DFT results

crystal & symmetry & system & method & remark & result & experimental value \\
\hline
ordered Al0.75In0.25N & Pm-3m, No. 221 & uniaxial strain ε = -1% along [110] & DFT-LDA & doubtful & hole effective mass mh* harmonically averaged over directions 0.408 m_0 & - \\
HfTiO4 & Pmn21 & at 10 GPa & r2SCAN meta-GGA & - & hole effective mass mh* harmonically averaged over directions 1.899 m_0 & - \\
NbInC2 & P63mc, No. 186 & +2.4% isotropic strain within the (11-20) plane & RPBE & - & hole effective mass mh* harmonically averaged over directions 1.738 m_0 & - \\
MgCaGe & F-43m, No. 216 & - & DFT (PBE) & - & hole effective mass mh* harmonically averaged over directions 1.014 m_0 & - \\
Pb2ScSbO6 & Imm2, No. 44 & -2.4% isotropic strain within the (100) plane & DFT (PBE) & - & hole effective mass mh* harmonically averaged over directions 0.617 m_0; energy difference ΔE with respect to the unstrained lattice 11.74 meV per atom; ⟨σ∥⟩ (tension positive) -5.755 GPa & - \\
bismuth sulphide (Bi2S3) & - & 2D sheet, ε_biax = -1% in plane & PBEsol+D3(BJ) & doubtful & hole effective mass mh* harmonically averaged over directions 0.436 m_0 & - \\
LiSiNO & Pca21, No. 29 & uniaxial strain ε = -3.6% along [010] & PBE+D3 & - & hole effective mass mh* harmonically averaged over directions 2.295 m_0 & - \\
ordered Ga0.5Al0.5N & P3m1, No. 156 & uniaxial strain ε = -1% along [1-100] & GLLB-SC & - & hole effective mass mh* harmonically averaged over directions 0.687 m_0 & - \\
zirconium(IV) silicate (ZrSiO4) & Pnc2, No. 30 & at the lattice parameters of ZrTiO4 & DFT-LDA & doubtful & hole effective mass mh* harmonically averaged over directions 2.307 m_0 & - \\
ZrSiC2 & P63mc, No. 186 & - & PW91 & - & hole effective mass mh* harmonically averaged over directions 0.242 m_0 & - \\
HfZrO4 & Pc & - & DFT (PBEsol) & doubtful & hole effective mass mh* harmonically averaged over directions 2.630 m_0 & - \\
CuCa2GaSe4 & I-42m & - & PBEsol+D3(BJ) & - & hole effective mass mh* harmonically averaged over directions 1.825 m_0 & - \\
wurtzite aluminium antimonide & - & -4.5% isotropic strain within the (0001) plane & DFT-LDA & - & hole effective mass mh* harmonically averaged over directions 0.240 m_0; energy difference ΔE with respect to the unstrained lattice 49.62 meV per atom; ⟨σ∥⟩ (tension positive) -6.601 GPa & unstrained AlSb (F-43m): hole mass 0.4 m_e (mean value) \\
PbCsBrCl2 perovskite & P4/mmm, No. 123 & -1% isotropic strain within the (100) plane & DFT (PBEsol) & - & hole effective mass mh* harmonically averaged over directions 0.143 m_0; energy difference ΔE with respect to the unstrained lattice 1.772 meV per atom; ⟨σ∥⟩ (tension positive) -0.655 GPa & - \\
ZrPtS4 & P3m1 & - & PBE+D3(BJ) & doubtful & hole effective mass mh* harmonically averaged over directions 1.168 m_0 & - \\
Sc2SrB2O7 & R32, No. 155 & at the lattice parameters of BaSc2B2O7 & DFT-LDA & doubtful & hole effective mass mh* harmonically averaged over directions 4.746 m_0 & - \\